Al2WO6 in Pbcn
functional: r2SCAN
bulk modulus B: 238 GPa

BeAl2C2 in I-42d
functional: r2SCAN
formation energy per atom: -0.2 eV atom⁻¹

GaRh2As in Pmn2_1, orthorhombic
functional: r2SCAN+rVV10
magnetic moment: 0.0 Bohr magnetons per atom

SrCaNCl in R3m
functional: r2SCAN+rVV10
cell volume per atom: 21 Å³/atom

V2Ru in I4/mmm, (105) surface
functional: r2SCAN
surface energy per unit area: 3.2 J m-2

Ti3AlO8 in P-1, triclinic
functional: r2SCAN+U
cell volume per atom: 11 Å³/atom

Mo2TaO6 in P4_2nm, tetragonal
functional: r2SCAN+U
cell volume per atom: 12 Å³/atom

Sr2TeS in R-3m, rhombohedral, (10-14) facet
functional: r2SCAN+rVV10
ionization energy: 4.4 eV

SnCd8Mg27Te36 in P-4m2, tetragonal
functional: HSEsol
cell volume per atom: 34 Å³/atom

Zr3O3N2 in C2/c, monoclinic
functional: r2SCAN
computed E_g (direct): 3.30 eV

Nb18N19 in P-4m2, tetragonal
functional: r2SCAN
formation energy per atom: -1.3 eV atom⁻¹

Mn6MgSi6 in P6/mmm, hexagonal
functional: r2SCAN
cell volume per atom: 13 Å³/atom

Li2TiN2 in P-3m1
functional: r2SCAN
cell volume per atom: 9 Å³/atom

Y4RhSe3 in Cmmm, (010) surface
functional: RPBE
E_ads(H) from RPBE: -0.66 eV
ΔE_NH* (RPBE): -0.69 eV
ΔE(*H) − ΔE(*NH) (GGA-RPBE): 0.02 eV

Ga2ZnSiN4 in Pmn2_1, orthorhombic
functional: HSE06
magnetic moment: 0.0 Bohr magnetons per atom

AlTi3GeSi4 in Cmcm, orthorhombic, (151) facet
functional: r2SCAN
electron work function: 4.3 eV

Zr3ScN5 in Cm, monoclinic, (201) facet
functional: r2SCAN
surface energy per unit area: 1.3 J m-2

AgAsS2 in P-1, triclinic
functional: r2SCAN+rVV10
magnetic moment: 0.0 Bohr magnetons per atom

Cr2Th2C3 in C2/m, monoclinic
functional: PBEsol
magnetic moment: 0.0 Bohr magnetons per atom

β-V2O5 in P2_1/m, monoclinic
functional: r2SCAN+D4
bulk modulus B: 59 GPa
experiment: V2O5 (Pmmn): bulk modulus = 50 GPa

HgAuMn in P4/nmm, tetragonal
functional: r2SCAN
maximum magnetic moment on an individual atom: 4.29 μB
μ_0M_s: 0.95 T
absolute spin polarisation at the Fermi level: 1 %
energy of the lowest non-ferromagnetic order relative to the ferromagnetic state: 18 meV per magnetic atom

Mn2GeTe4 in Pnma, (100) surface
functional: r2SCAN+rVV10
surface energy per unit area: 0.3 J m-2

TiCeCaN3 in C2/c, monoclinic, neutral nitrogen vacancy defect (VN), nitrogen-rich environment
functional: r2SCAN
E_f: 3.8 eV

LiSc2Te4 in C2/m
functional: r2SCAN+rVV10
theoretical density: 5.14 g/cc
energy above the lowest-energy combination of other phases: 56 meV per atom
cohesive energy: 4.10 eV atom⁻¹
density of states at the Fermi energy: 0.32 per eV per atom